r²SCAN gives SrZnGaAl₂ intermetallic [Imm2, no. 44] a 400–700 nm absorption cross section per volume of a sphere in water in the small-particle limit of 11 μm²/μm³ and a 700–1350 nm absorption cross section per volume of a sphere in water in the small-particle limit of 5.8 μm²/μm³.

r²SCAN predicts that the barium copper phosphide BaCu₈P₄ [I4/m, no. 87] has a 400–700 nm absorption cross section per volume of a sphere in water in the small-particle limit of 13 μm²/μm³ and a 700–1350 nm absorption cross section per volume of a sphere in water in the small-particle limit of 8.2 μm²/μm³.

r²SCAN gives the yttrium cobalt germanide Y₂CoGe [Amm2, no. 38] a 400–700 nm absorption cross section per volume of a sphere in water in the small-particle limit of 19 μm²/μm³ and a 700–1350 nm absorption cross section per volume of a sphere in water in the small-particle limit of 5.4 μm²/μm³.

r²SCAN gives CoPt₃ intermetallic [C2/m, no. 12] a 400–700 nm absorption cross section per volume of a sphere in water in the small-particle limit of 12 μm²/μm³ and a 700–1350 nm absorption cross section per volume of a sphere in water in the small-particle limit of 2.8 μm²/μm³.